Formula, System, Theory, Remark, Result
uncovered (111) face of iridium, "Cl atom (bonded to 3 Ir of the surface) of the adsorbed product of the step MoCl5 → MoCl4* + Cl*, areal coverage of 0.98 per square nanometer", PBEsol ΔSCF on r2SCAN+rVV10 geometries, not checked against measurements; the product may have lower forms, "Cl 2p3/2 BE shift (after adding the work function of the surface without adsorbates, reference: Cl attached to H in HCl vapor) -2.94 eV"
OH-terminated m-ZrO2(-111) (4.5 bridging OH nm⁻²), "Cl atom (in Cl3Ti; bonded to Ti, and to Zr of the surface; Cl-Ti 2.36 Å, Cl-surface Zr 2.72 Å) of the adsorbed product of the step O-H* + TiCl4 → O-TiCl3* + HCl, areal coverage of 0.75 per square nanometer", PBEsol ΔSCF on r2SCAN+rVV10 geometries, not checked against measurements; the product may have lower forms, Cl 2p3/2 binding energy minus that of Cl bonded to Ti in gaseous TiCl4 -2.12 eV
clean β-Si3N4(0001) surface, "Cl atom (in Cl4Si2; bonded to Si, and to Si of the surface; Cl-Si 2.41 Å, Cl-surface Si 2.15 Å; one of 2 alike) of reacted Si2Cl6 (split into Cl4Si2 (on N and Si) and 2 × Cl (on Si)), areal coverage of 0.67 per square nanometer", HSE06 ΔSCF on r2SCAN+rVV10 geometries, "not checked against measurements; the surface is metastable, as it has a lower form; other products may be lower", Cl 2p3/2 binding energy minus that of Cl bonded to Si in gaseous Si2Cl6 -0.92 eV
monoclinic HfO2 (-111) surface after fluorination (18.3 × 10¹⁴ F atoms/cm²), "Cl atom (bonded to Ta; Cl-Ta 2.29 Å; one of 2 alike) of intact adsorbed TaCl5, areal coverage of 0.76 per square nanometer", HSE06 ΔSCF on r2SCAN+rVV10 geometries, "not checked against measurements; the surface is metastable, as it has a lower form; partly dissociated, with a bond stretched by over 18%; a bond of the surface opens", Cl 2p3/2 core-level shift vs. the mean of the 5 Cl atoms bonded to Ta in gas-phase TaCl5 -0.06 eV